Compound  Space group  Method  Energy of mixing ΔE_mix (reference states: GaP and AlP, both in space group F-43m) [meV atom⁻¹]
ordered Al0.5Ga0.5P  P-4m2  GFN1-xTB (tight binding)  -46.38